Computed values

Task: estimate the MACE-MPA-0+D3(BJ) (machine-learned potential) result for neutral Te_Se (3-fold site) in InSbSeTe2 (#8) (30-atom cell, μ_i = μ_i(pure element)).
Answer: energy of formation 0.20 eV

Q: What does PBE+D3(BJ) give for an ultrathin sheet of HfZrSe4 (#12) (N = 4 layers)?
A: The ionization energy is 5.45 eV.

Task: estimate the DFT-LDA result for a (100)-oriented CaNi2Si2 surface (#139) (d_slab = 6.0 Å).
Answer: work function 3.99 eV

Task: estimate the MACE-MPA-0 (machine-learned potential) result for TiVSi4 (#38).
Answer: V/N 13.5 Å^3/atom

Task: estimate the PBE+D3(BJ) result for an ultrathin sheet of TaMoSe4 (#59) (N = 3 layers).
Answer: average nearest-neighbor distance 2.554 Å, out-of-plane distance between the outermost atoms 15.99 Å and average interlayer distance d 6.302 Å

Q: What does r²SCAN give for Si substituting for Sb in CdSbS2Br (C2/m) (25% Si) (remark: doubtful)?
A: The calculated maximum gap around the Fermi energy is 0.870 eV.

Task: estimate the r²SCAN result for neutral V_C (site 1 of 4) in GeSi4C4Sn (#8) (simulation box of 30 atoms).
Answer: mean outward relaxation of the nearest neighbours around the defect -0.066 Å and maximum displacement of a host atom from its unrelaxed position 0.228 Å

Task: estimate the GGA-PBE result for a (110)-oriented zinc-blende aluminum antimonide surface (d_slab = 13.1 Å) (remark: doubtful: it includes the strain energy of another functional's geometry).
Answer: surface energy 0.55 J/m²

Task: estimate the r²SCAN result for YMn6Sn2Si2Ge2 (#191) (remark: doubtful: it includes the strain energy of another functional's geometry).
Answer: formation enthalpy -0.22 eV/atom

Q: What does SevenNet-0 (machine-learned potential) give for Li3Ga2AlSO5 (#1)?
A: The G_H is 41.34 GPa, the Young's modulus (Voigt–Reuss–Hill average) is 110.0 GPa, the highest Gamma-point phonon wavenumber of the calculated cell is 552.9 cm^-1, the energy of mixing ΔE_mix (reference states: Li3Ga2AlO6 and Li3Ga2AlS6, both in space group C2/m) is 88.57 meV atom⁻¹, the ν (Hill average) is 0.331 and the aggregate compressional wave velocity V_P is 6.328 km s⁻¹.

Task: estimate the GGA-PBE result for the (010) surface of SnS (Pnma) (6.0 Å film) (remark: doubtful: it includes the strain energy of another functional's geometry).
Answer: surface energy 0.43 J/m²

Q: What does r²SCAN give for TiVP4O14 (#1)?
A: The maximum site-projected spin moment is 0.809 μB and the energy of mixing ΔE_mix (reference states: VP2O7 and TiP2O7, both in space group P21) is 0.682 meV atom⁻¹.

Q: What does DFT-LDA give for neutral W_Ta in Ta2W2CN3 (#35) (simulation box of 32 atoms)?
A: The near-Fermi-level density of states (DOS, window half-width ≈ 0.4 eV) is 0.275 states/eV per atom.

Q: What does optB88-vdW give for a (100)-oriented SrPd2As2 surface (#139) (d_slab = 6.5 Å)?
A: The work function is 4.05 eV.

Task: estimate the GGA-PBEsol result for a (10-10)-oriented CoNi surface (#166) (d_slab = 5.6 Å).
Answer: near-Fermi-level density of states (DOS, window half-width ≈ 0.2 eV) 1.410 states/eV per atom, spin polarisation near the Fermi level -78.18 % and maximum site-projected spin moment 1.846 μB

Task: estimate the r²SCAN+rVV10 result for Te_Br in titanium oxybromide (#59) (Te doping level: 25%).
Answer: near-Fermi-level density of states (DOS, window half-width ≈ 0.4 eV) 0.589 states/eV per atom

Task: estimate the PW91 result for a (11-20)-oriented BaCuP surface (#194) (d_slab = 4.2 Å).
Answer: electron affinity χ 1.43 eV

Q: What does B3LYP give for GeSi5C6 (#156)?
A: The calculated maximum gap around the Fermi energy is 3.315 eV and the calculated energy gap between occupied and unoccupied states is 3.315 eV.

Task: estimate the PBE+D3(BJ) result for Cl_S (next to 3 Nb) in NbWS2Se2 (#156) (1 in every 8 substituted).
Answer: near-Fermi-level density of states (DOS, window half-width ≈ 0.4 eV) 0.290 states/eV per atom

Q: What does LAK give for an ultrathin sheet of In4Te3S (remark: doubtful: it includes the strain energy of another functional's geometry)?
A: The formation enthalpy is -0.54 eV/atom.

Q: What does MACE-MPA-0 (machine-learned potential) give for a (0001)-oriented InGaO3 surface (#148) (d_slab = 19.1 Å)?
A: The surface energy is 1.19 J/m².

Task: estimate the r²SCAN result for W_Ta (site 1 of 2) in LaYTa2O8 (#3) (1 in every 4 substituted) (remark: doubtful: it includes the strain energy of another functional's geometry).
Answer: energy of substitution 3.88 eV

In experiments on bulk RuS2 (Pa-3), the band gap is 1.38 eV.
Q: What does HSE give for a (001)-oriented pyrite-type ruthenium disulphide surface (#205) (d_slab = 8.4 Å)?
A: The calculated band-gap energy is 1.94 eV.

Q: What does GFN1-xTB (tight binding) give for Ge3Sn3Si2 (#8)?
A: The energy of mixing ΔE_mix (reference states: Ge3Si5 and Ge3Sn5, both in space group Cm) is 16.57 meV atom⁻¹.

Q: What does GGA-PBE give for neutral V_F (site 1 of 3) in α-calcium pentafluoroaluminate (28-atom cell, μ_i = μ_i(pure element))?
A: The energy of formation is 6.65 eV.

Task: estimate the GGA-PBEsol result for Si_P in boron phosphide (#194) (1 in every 18 substituted).
Answer: calculated energy gap between occupied and unoccupied states 0.000 eV

Task: estimate the GGA-PBEsol result for LaRu2P2 (#139).
Answer: near-Fermi-level density of states (DOS, window half-width ≈ 0.2 eV) 0.490 states/eV per atom

Q: What does GGA-PBE give for a (11-20)-oriented Be2YNbSi2 surface (#164) (d_slab = 3.7 Å)?
A: The near-Fermi-level density of states (DOS, window half-width ≈ 0.2 eV) is 0.821 states/eV per atom.

Q: What does GGA-PBEsol give for a (100)-oriented PtNiSi2 surface (#31) (d_slab = 7.0 Å)?
A: The work function is 4.93 eV.

Q: What does r²SCAN+D3(BJ)-ATM give for neutral V_Ba in Ba2BiTaO6 (#6) (30-atom cell, μ_i = μ_i(pure element)) (remark: doubtful: it includes the strain energy of another functional's geometry)?
A: The energy of formation is 5.85 eV.

Q: What does PET-OMat-S (machine-learned potential) give for Mn3CuAs2 (#99)?
A: The c44 is 6.83 GPa.

Q: What does DFT-LDA give for Ag4Li3Zn (#229)?
A: The calculated band-gap energy is 0.00 eV.